Simulation summary

UMoB4 [Cmmm] by DFT (PBEsol) => formation energy -0.5 eV per atom
trigonal AgAlS2 [P3m1], substitutional C on the S site (C_S) (4-fold site), 1 in 18 by r²SCAN+D3(BJ)-ATM => substitution energy 6.2 eV
tetragonal In3Ti4W [P4/mmm], neutral W-on-In antisite (W_In) (13-fold site), 32-atom cell, from the pure elements by r2SCAN meta-GGA => formation energy 0.4 eV
TeSe [P212121], (001) surface, 16.8 Å film by DFT (PBEsol) => calculated band gap 0.5 eV; vs experimental value: bulk Se0.5Te0.5 (alloy, P3121): optical gap 0.75 eV (approximate, nominal composition, optical absorption)
tetragonal As2Ga2InSb [I-4m2] by r²SCAN+SOC (remark: doubtful: it includes the strain energy of another functional's geometry) => formation energy -0.3 eV per atom
hexagonal Ir6NbW [P-6m2], neutral Ir vacancy defect (Vac_Ir) (site 1 of 2), 24-atom cell, from the pure elements by r2SCAN meta-GGA => formation energy 2.8 eV
wolframite-type MgO4W [P2/c], substitutional Re on the W site (Re_W), 1 in 4 by DD-r²SCANH (remark: doubtful: differences from other cells or methods may come from unequal k-meshes, smearings or other settings) => largest spin moment on one atom 0.493 μB
monoclinic GaInS2Se(010) surface [Cm], 7.6 Å film by r²SCAN+SOC (remark: doubtful: it includes the strain energy of another functional's geometry) => surface energy 0.3 J/m²
cubic InIr2Mg [Fm-3m] by r²SCAN+SOC => density of states within about 0.4 eV of the Fermi level 0.369 states/eV per atom
tetragonal Fe5NiPdPt3(110) surface [P4mm], 3.8 Å film by r2SCAN meta-GGA => work function 4.8 eV
Al2O4Zn spinel, substitutional Se on the O site (Se_O), 1 in 16 by HSE06 hybrid DFT => calculated widest gap near the Fermi level 3.740 eV, calculated gap between filled and empty levels 3.740 eV
MnRhSb [F-43m], (110) surface, 8.5 Å film by DFT (PBEsol) => surface energy 1.4 J/m²
trigonal PtSeTe [P-3m1], neutral Pt vacancy defect (Vac_Pt) (next to 6 Te), 36-atom cell by DFT-LDA => density of states within about 0.4 eV of the Fermi level 0.412 states/eV per atom
hexagonal FeGa3Sc3Sn2(10-10) surface [P-62m], 18.0 Å film by r²SCAN+rVV10 => work function 3.9 eV
tetragonal Fe2Ge2Th [I4/mmm], substitutional Bi on the Ge site (Bi_Ge), 1 in 10 by DFT (PBEsol) => density of states within about 0.4 eV of the Fermi level 0.829 states/eV per atom
monoclinic ClI2Sc [C2/m] by r²SCAN+D3(BJ) => mean spacing of the layers 6.842 Å